DFT results

Compound	Space group	System	Theory	Remark	Result
K2LiGaF6	Fm-3m	substitutional Si on the Ga site (SiGa)	r2SCAN with HSE06 band edges	further charges may be stable	unpaired electrons (charge +1) 0.00; unpaired electrons (charge 0) 1
monoclinic ZrO2	P21/c	interstitial Mo	r2SCAN with HSE06 band edges	further charges may be stable	transition level above valence band (+3/+2) 2.77 eV; transition level below conduction band (+3/+2) 2.44 eV; transition level above valence band (+2/+1) 3.37 eV; transition level below conduction band (+2/+1) 1.84 eV; transition level above valence band (+1/0) 4.10 eV; transition level below conduction band (+1/0) 1.10 eV
BeZnSi2As4	I-4	Be-on-Zn antisite (BeZn), Δμ at the growth limit of lowest defect ΔHf	r2SCAN with HSE06 band edges	-	formation energy with Fermi level at valence band top (charge 0) -0.01 eV
scheelite-type calcium molybdate	-	native Mo interstitial (Mo_i)	HSE06	-	transition level above valence band (+2/+1) 3.05 eV; transition level below conduction band (+2/+1) 2.01 eV; transition level above valence band (+1/0) 3.84 eV; transition level below conduction band (+1/0) 1.23 eV